{"compound": "In5NP2As2", "space_group": "R3m", "system": "-0.8% isotropic strain within the (0001) plane", "method": "MACE-MPA-0 (machine-learned potential)", "volume per atom [Å³ per atom]": 25.2}
{"compound": "Au-Cu-Sn compound Au2Cu2Sn", "space_group": "I4mm", "method": "r2SCAN meta-GGA", "a-axis lattice constant [Å]": 3.407, "lattice constant c [Å]": 14.16, "theoretical density [g/cm^3]": 12.93, "⟨d_NN⟩ [Å]": 2.671}
{"compound": "BeZn2STe2", "space_group": "P63mc", "system": "-3% biaxial strain in the (11-20) plane", "method": "HSE06 hybrid DFT", "a-axis lattice constant [Å]": 3.988, "lattice constant c [Å]": 19.39, "theoretical density [g/cm^3]": 5.173, "⟨d_NN⟩ [Å]": 2.341, "d_min(Te–first shell) [Å]": 2.439, "longest Te bond length in the first coordination shell [Å]": 2.597}
{"compound": "Ti4NbMo3C4", "space_group": "R3m", "method": "PET-MAD-S 1.6 (machine-learned potential)", "E_f [eV atom⁻¹]": -0.57}